First-principles data

Within mBEEF, MgPbSe2 in No. 160 (remark: doubtful: it includes the strain energy of another functional's geometry) is found to have a heat of formation of -0.84 eV/atom.
Within SevenNet-0 (machine-learned potential), a neutral vacancy on the Y sublattice (V(Y)) in BaY2O4 in No. 63 (relative to the pure elements, supercell of 28 atoms) is found to have a defect formation enthalpy ΔHf of 11.74 eV.